Calculated properties

| Crystal | Method | Shortest Zr-C distance to the leaving ligand in the reactant [Å] | Maximum Zr–C bond distance to the dissociating ligand in the undissociated reactant [Å] | Total WMBO to the leaving ligand | net Bader charge on the leaving group in the reactant [e] | De to unrelaxed fragments [kJ/mol] |
|---|---|---|---|---|---|---|
| gas-phase reaction Zr(allyl)(NMe2)3 → Zr(NMe2)3 + allyl | PBE0-D3(BJ) | 2.448 | 2.528 | 0.96 | -0.56 | 334 |